r²SCAN+rVV10 gives an orthorhombic (Pca2_1) HfO2(111) ferroelectric capacitor with Ru(0001) electrodes at zero bias (6 cation planes thick, hcp Ru strained to fit the film, abrupt single-domain model, polarization counted from cubic fluorite, with 1/2 N added for each outermost cation at its top interface, polarized toward the top interface, at the interface that the polarization points toward) (remark: not checked against measurements) a greatest height of the film's O beyond its outermost cations of 0.93 Å.
r²SCAN+rVV10 gives a shorted capacitor of polar (Pca21) Hf0.5Zr0.5O2 (111) between Ir(111) electrodes (6 cation planes thick, ordered alloy, fcc Ir strained to fit the film, abrupt single-domain model, polarization counted from cubic fluorite, with 1/2 O added and 1/2 H added for each outermost cation at its top interface, polarized toward the top interface, at the interface that the polarization points toward) (remark: not checked against measurements; the film reconstructed here) a greatest height of the film's O beyond its outermost cations of 1.28 Å.
r²SCAN+rVV10 predicts that an orthorhombic (Pca2_1) ZrO2(001) ferroelectric capacitor with Mo(110) electrodes at zero bias (8 cation planes thick, bcc Mo strained to fit the film, abrupt single-domain model, polarization counted from cubic fluorite, with 1/2 H added for each outermost cation at its top interface, polarized away from the top interface, at the interface that the polarization points away from) (remark: not checked against measurements) has a greatest height of the film's O beyond its outermost cations of 1.41 Å.
r²SCAN+rVV10 gives the IrO2/o-Hf0.5Zr0.5O2/IrO2 stack in short circuit ((001)-oriented Pca2_1 film, O-terminated (100) electrodes) (8 cation planes thick, ordered alloy, rutile IrO2 strained to fit the film, abrupt single-domain model, polarization counted from cubic fluorite, with 1/2 O added and 1/2 H added for each outermost cation at its top interface, polarized toward the top interface, at the interface that the polarization points toward) (remark: not checked against measurements; the film reconstructed here) a greatest height of the film's O beyond its outermost cations of 1.32 Å.